Task: estimate the GGA-PBE result for a (110)-oriented film of MnPtSb (roughly 11 angstroms thick).
Answer: N(E) within ~0.2 eV of E_F 0.404 states/eV per atom, spin polarisation near the Fermi level 44.23 % and largest local spin magnetic moment μ_spin 3.877 Bohr magnetons

Q: What does GGA-PBE give for monoclinic TiPdSi2 (space group P2_1/m, No. 11)?
A: The N(E) within ~0.2 eV of E_F is 0.332 states/eV per atom.

Q: What does PBE+D3 give for the (110) surface of AuGa2 (space group Fm-3m) (4.4 Å film) (remark: doubtful)?
A: The N(E) within ~0.2 eV of E_F is 0.470 states/eV per atom.

Q: What does revPBE give for orthorhombic ordered PtGe0.5Si0.5(100) (space group Pmn2_1, No. 31) (7.2 Å thin film)?
A: The N(E) within ~0.2 eV of E_F is 0.388 states/eV per atom.

Q: What does GGA-PBEsol give for hexagonal ordered Ta0.5Nb0.5N(11-20) (space group P-6m2, No. 187) (6.0 Å thin film)?
A: The N(E) within ~0.2 eV of E_F is 0.593 states/eV per atom.

Q: What does AM05 give for tetragonal FeNi2 (space group I4/mmm, No. 139)?
A: The N(E) within ~0.2 eV of E_F is 0.876 states/eV per atom, the Fermi velocity averaged over the Fermi surface is 3.468 10⁵ m/s, the spin polarisation near the Fermi level is -58.92 % and the largest local spin magnetic moment μ_spin is 2.576 Bohr magnetons.

Q: What does DFT-LDA give for an isolated sheet of rhombohedral tantalum disulfide (TaS2) (space group R-3m, No. 166) (1 ML)?
A: The N(E) within ~0.2 eV of E_F is 0.505 states/eV per atom.

Task: estimate the r2SCAN meta-GGA result for the (110) surface of L10 PdAu (space group P4/mmm) (12.0 Å film) (remark: doubtful).
Answer: N(E) within ~0.2 eV of E_F 0.605 states/eV per atom

Q: What does GGA-PBE give for tetragonal ordered Hf0.5Ti0.5N(110) (space group P4/mmm, No. 123) (6.6 Å thin film)?
A: The N(E) within ~0.2 eV of E_F is 0.418 states/eV per atom.

Q: What does BLYP give for the (001) surface of orthorhombic PtSi (space group Pnma) (8.9 Å film)?
A: The N(E) within ~0.2 eV of E_F is 0.396 states/eV per atom.

Q: What does r2SCAN meta-GGA give for a (101) film of CaFe2P2 (about 7 Å thick, with Sb for the outermost P)?
A: The N(E) within ~0.2 eV of E_F is 0.609 states/eV per atom, the spin polarisation near the Fermi level is 17.62 % and the largest local spin magnetic moment μ_spin is 2.667 Bohr magnetons.

Task: estimate the PW91 result for orthorhombic La3Sn7(100) (space group Cmmm, No. 65) (9.1 Å thin film) (remark: doubtful).
Answer: N(E) within ~0.2 eV of E_F 0.484 states/eV per atom